First-principles data

When orthorhombic Rb2CdO2 (Pbcn, #60) is calculated with r2SCAN meta-GGA, the E_f is -1.25 eV atom⁻¹.
When triclinic Cs2KNp2O7 (P-1, #2) is calculated with r2SCAN+U, the E_f is -2.75 eV atom⁻¹.
We ran r2SCAN meta-GGA on Cu3Au-type Pt3Cd and found that its E_f is -0.24 eV atom⁻¹.
When monoclinic K2Cu(SeO3)2 (C2/m, #12) is calculated with r2SCAN meta-GGA, the E_f is -1.26 eV atom⁻¹.
When cubic Cs2PuI6 (Fm-3m, #225) is calculated with r2SCAN+U, the E_f is -1.48 eV atom⁻¹.
We ran r2SCAN+rVV10 on Ca2P2S6 (R-3) and found that its E_f is -1.19 eV atom⁻¹.
When AgICl2 (C2/m) is calculated with r2SCAN+rVV10, the E_f is -0.44 eV atom⁻¹.
We ran r2SCAN meta-GGA on TaMo2Cr (F-43m) and found that its E_f is 0.03 eV atom⁻¹.